Computed values

[PET-OMat-S (machine-learned potential)] Ag3TaS2Te2 (space group C2), on the lattice of Ag3BiS2Te2: lowest Γ-point phonon frequency excluding acoustic modes (imaginary reported as negative) = 32.10 1/cm
[BLYP] WCs₃O₃F₃ (space group R3, rhombohedral): cell volume per atom = 23.7 A^3/atom
[r2SCAN] HfTi3Zn4 (space group I4/mmm): density of states N(E) averaged over approximately EF ± 0.2 eV = 0.889 states/eV per atom
[HSE06] CuInO₂ (copper indium oxide) (space group Pna2₁, orthorhombic): computed smallest direct gap = 0.975 eV